According to PBEsol, a neutral Ni vacancy in NiSe2 (Pa-3) (24-atom cell) has a density of states N(E) averaged over approximately E_F ± 0.4 eV of 0.598 states/eV per atom.
At the r2SCAN level, SnGe3 (P3m1) (remark: doubtful) shows a density of states N(E) averaged over approximately E_F ± 0.4 eV of 0.119 states/eV per atom.
According to r2SCAN, a neutral Cu_Rh center in CuRh2Se4 (I41/amd, No. 141) (28-atom supercell) has a density of states N(E) averaged over approximately E_F ± 0.4 eV of 0.534 states/eV per atom.
At the PBE level, CdSnTe2 (P2/m, No. 10) (remark: doubtful) shows a density of states N(E) averaged over approximately E_F ± 0.4 eV of 0.225 states/eV per atom.
According to PBE, Ag6AsPO8 (P23, No. 195) (remark: doubtful) has a density of states N(E) averaged over approximately E_F ± 0.4 eV of 0.069 states/eV per atom.
At the r2SCAN+rVV10 level, a neutral Mo-on-Nb antisite (site 1 of 2) in Nb2MoReS8 (Pmm2) (24-atom cell) (remark: doubtful) shows a density of states N(E) averaged over approximately E_F ± 0.4 eV of 0.132 states/eV per atom.
According to r2SCAN, PtCu5 (P-3m1, No. 164) has a density of states N(E) averaged over approximately E_F ± 0.4 eV of 0.307 states/eV per atom.
At the r2SCAN level, P substituting for S (site 7 of 7) in W2V2S7Te (P3m1) (14.3% P) shows a density of states N(E) averaged over approximately E_F ± 0.4 eV of 0.427 states/eV per atom, a spin polarization ratio near the Fermi energy of -20.95 %, a net magnetic moment of the simulation cell (spin only) of 1.733 μB and a highest spin moment of any atom of 0.930 μB.
At the revPBE level, YCo3Ni2 (Cmmm, No. 65) shows a density of states N(E) averaged over approximately E_F ± 0.4 eV of 1.290 states/eV per atom, a spin polarization ratio near the Fermi energy of -63.24 % and a highest spin moment of any atom of 1.527 μB.
At the PBE level, NaCdO2 (R-3m) (remark: doubtful) shows a density of states N(E) averaged over approximately E_F ± 0.4 eV of 0.925 states/eV per atom.
According to LDA, HfNbO4 (P21/c, No. 14) (remark: doubtful) has a density of states N(E) averaged over approximately E_F ± 0.4 eV of 0.523 states/eV per atom.
At the PBE level, a Cd_In center in In2AuSb3 (Cm, No. 8) (1 out of 10) shows a density of states N(E) averaged over approximately E_F ± 0.4 eV of 0.490 states/eV per atom.
At the revTPSS level, a Pd_Ni center (next to 4 Co, 4 Fe and 4 Ni) in Fe2Co3Ni3 (P-4m2, No. 115) (16.7% Pd doping) shows a density of states N(E) averaged over approximately E_F ± 0.4 eV of 0.775 states/eV per atom, a spin polarization ratio near the Fermi energy of -57.70 %, a net magnetic moment of the simulation cell (spin only) of 24.79 μB and a highest spin moment of any atom of 2.891 μB.
At the LDA level, the (110) surface of α-WB (4.4 Å thick film) shows a density of states N(E) averaged over approximately E_F ± 0.4 eV of 0.447 states/eV per atom.
At the r2SCAN+SOC level, GeSc2Se2Te2 (R3m, No. 160) shows a density of states N(E) averaged over approximately E_F ± 0.4 eV of 0.201 states/eV per atom.
At the PBE level, a neutral Mg vacancy (next to 2 In and 10 Mg) in Mg5In (P-62m) (36-atom cell) shows a density of states N(E) averaged over approximately E_F ± 0.4 eV of 0.372 states/eV per atom.
At the LAK level, Zr substituting for Ta in TaSiAs (P4/nmm) (25% Zr) shows a density of states N(E) averaged over approximately E_F ± 0.4 eV of 0.224 states/eV per atom.
According to PBEsol, an In_Al center in MoAlSi (P3212, No. 153) (1 out of 9) has a density of states N(E) averaged over approximately E_F ± 0.4 eV of 0.450 states/eV per atom.
According to PBEsol, a neutral V_Ti center in rock-salt TiC (Fm-3m, No. 225) (32-atom supercell) has a density of states N(E) averaged over approximately E_F ± 0.4 eV of 0.245 states/eV per atom.
At the MS2 level, a neutral Fe vacancy in FeNi6Sb (P4/mmm) (32-atom cell) shows a density of states N(E) averaged over approximately E_F ± 0.4 eV of 0.622 states/eV per atom, a spin polarization ratio near the Fermi energy of -42.61 %, a net magnetic moment of the simulation cell (spin only) of 21.27 μB and a highest spin moment of any atom of 3.099 μB.
At the r2SCAN level, an Ag_Rh center in Ru5Rh (Pmm2, No. 25) (25% Ag doping) shows a density of states N(E) averaged over approximately E_F ± 0.4 eV of 0.877 states/eV per atom.
At the PBE level, a neutral V_N center (next to 2 Hf, 1 Nb and 3 Ti) in HfTi2Nb2N5 (C2/m, No. 12) (30-atom supercell) shows a density of states N(E) averaged over approximately E_F ± 0.4 eV of 0.423 states/eV per atom.
According to PBEsol+U, a neutral H interstitial in WTiIr2O8 (Immm) (24-atom cell) has a density of states N(E) averaged over approximately E_F ± 0.4 eV of 0.258 states/eV per atom.
At the PBEsol level, a Hf_Sc center in B2 ScRu (1 out of 16) shows a density of states N(E) averaged over approximately E_F ± 0.4 eV of 0.819 states/eV per atom.
According to r2SCAN, AgHf2Sb3 (P-4m2, No. 115) (remark: doubtful: the average over energy may be far from the value at the Fermi level itself, and can even change the other way) has a density of states N(E) averaged over approximately E_F ± 0.4 eV of 0.433 states/eV per atom.
At the PBE level, a Na_Ca center in BaCaNb2O6 (P4mm, No. 99) (1 out of 4) shows a density of states N(E) averaged over approximately E_F ± 0.4 eV of 0.252 states/eV per atom.
According to PBEsol, a neutral V_S center (4-fold site) in a sheet of NiGa2S4 (28-atom supercell) has a density of states N(E) averaged over approximately E_F ± 0.4 eV of 0.367 states/eV per atom, a spin polarization ratio near the Fermi energy of -14.04 %, a net magnetic moment of the simulation cell (spin only) of 2.633 μB and a highest spin moment of any atom of 0.942 μB.
At the PBEsol level, a Zn_Si center in Co3NiSi8 (Pm-3m, No. 221) (1 out of 16) shows a density of states N(E) averaged over approximately E_F ± 0.4 eV of 0.357 states/eV per atom.
According to r2SCAN, NbW3 (Cmmm, No. 65) has a density of states N(E) averaged over approximately E_F ± 0.4 eV of 0.452 states/eV per atom.
At the PBEsol level, La6In8GaGe (I4/m) shows a density of states N(E) averaged over approximately E_F ± 0.4 eV of 0.627 states/eV per atom and a ΔE_mix vs. I4/mcm La3In4Ge and I4/mcm La3In4Ga of -8.534 meV/atom.
According to optB86b-vdW, a neutral Ge_Si center (site 3 of 3) in Ge4Si3C (P3m1, No. 156) (32-atom supercell) has a density of states N(E) averaged over approximately E_F ± 0.4 eV of 0.107 states/eV per atom.
According to PBE, a neutral V_Bi center in CuBiOTe (P4/nmm, No. 129) (32-atom supercell) has a density of states N(E) averaged over approximately E_F ± 0.4 eV of 0.259 states/eV per atom.